Computed values

Compound & Symmetry & Case & Theory & Remark & Surface energy σ [J m⁻²] \\
\hline
K$_2$AgTaS$_4$ & Fddd, no. 70 & (010) surface plane, t$_{film}$ = 16.9 Å & PET-OMat-S (machine-learned potential) & - & 0.18 \\
TiCrC2 & R-3m & (11-20) surface, 5.9 Å film & SevenNet-l3i5 (machine-learned potential) & - & 2.49 \\
AgCu$_3$O$_2$ & R$\bar{3}$m, no. 166 & (0001) surface plane, t$_{film}$ = 6.2 Å & MACE-MPA-0 (machine-learned potential) & - & 0.29 \\
Mg$_3$Cd & Pm$\bar{3}$m, no. 221 & (111) surface plane, t$_{film}$ = 12.5 Å & r2SCAN & doubtful: it includes the strain energy of another functional's geometry & 0.56 \\
Ru$_2$CoPtAl$_4$ & P4/mmm, no. 123 & (110) surface plane, t$_{film}$ = 10.5 Å & PET-OMat-S (machine-learned potential) & - & 1.85 \\
LiAsSe2 & C2/m & (110) surface, 16.3 Å film & PBEsol & - & 0.18 \\
AuCu3-type LaBi$_3$ & - & (111) surface plane, t$_{film}$ = 8.7 Å & LDA (VWN) & doubtful: it includes the strain energy of another functional's geometry & 0.56 \\
BaNiS$_2$ & P4/nmm, no. 129 & (100) surface plane, t$_{film}$ = 8.7 Å & PET-OMat-S (machine-learned potential) & - & 0.57 \\